Simulation summary

HSE gives YSc₃AlN₅ (Imm2) a lattice parameter a of 3.168 Å, a b of 4.562 Å, a unit-cell edge length c of 15.89 Å, a D_calc of 4.640 g/cm³, a mean NN distance of 2.186 Å and an average distance from Al to its 6 nearest neighbors of 2.200 Å.